3C-carborundum in F-43m, Au atom occupying a Si lattice site (AuSi), 1 in 27
functional: r²SCAN+D3(BJ)
ΔE_sub: 6.5 eV

ScSbTe in I4/mmm, Br atom occupying a Te lattice site (BrTe), 1 in 10
functional: DFT (r2SCAN)
remark: doubtful
ΔE_sub: -0.8 eV